{"formula": "CrTi3Sb2(PO4)6", "sg": "P1", "xc": "r2SCAN+U", "magnetisation μ_0M [T]": 0.050}
{"formula": "UAg2Tl2Se4", "sg": "C2/m, No. 12", "xc": "r2SCAN+rVV10 shifted to the HSE06 gap", "refractive index nearly perpendicular to (100) at a wavelength of 589 nm": 3.14, "refractive index (589 nm, 7° from c)": 3.36, "real part of the refractive index for E ∥ b at 589 nm": 3.49}
{"formula": "Ni7Pt5", "sg": "C2/m", "xc": "r²SCAN", "calculated electronic band gap E_g with SOC included [eV]": 0.00}
{"formula": "MoTa2SeS5", "sg": "Cm, No. 8", "xc": "r2SCAN+rVV10", "remark": "metallic, and in good metals electrons carry most of the heat", "B/G": 1.56, "longitudinal elastic wave velocity (v_l) [km/s]": 3.85, "transverse elastic wave velocity v_t [km/s]": 2.26, "average sound velocity [km/s]": 2.51, "θ_D [K]": 278, "minimal lattice thermal conductivity (k_min) [W m-1 K-1]": 0.64}